DFT results

[r2SCAN+rVV10] K2NaMgBr5 (Cmc2_1, no. 36): convex hull distance ΔE_hull = 30 meV per atom, cohesion energy = 3.19 eV/atom, mass density = 3.27 g/cm^3
[r2SCAN+rVV10] CoNbTe2 (Cmce): net magnetic moment μ = 0.00 Bohr magnetons per atom
[HSE06] RbLi6OsO6 (R-3m, no. 166): computed minimum direct energy gap = 3.23 eV
[r2SCAN] SrNi5 (P6/mmm, no. 191): shear elastic modulus = 59.8 GPa, Young's modulus = 155 GPa, Poisson's ratio ν = 0.30, mass density = 7.46 g/cm^3, bulk modulus of elasticity = 125 GPa, universal anisotropic index = 0.24
[r2SCAN] CaLa3Ir8 (R3m): computed Eg = 0.00 eV
[r2SCAN] Y2Ru3Al (P6_3/mmc, no. 194): average Bader volume of Y = 14.8 Å^3, average Bader volume of Ru = 22.8 Å^3, average Bader volume of Al = 10.3 Å^3
[r2SCAN] Sr2MgIn3Ga4 (P-4m2, no. 115): DOS at EF = 0.26 per eV per atom
[r2SCAN] CaZrP2 (R-3m): imaginary part of the dielectric constant due to interband transitions at 3 eV = 5.7, imaginary part of the dielectric constant due to interband transitions at 5 eV = 9.7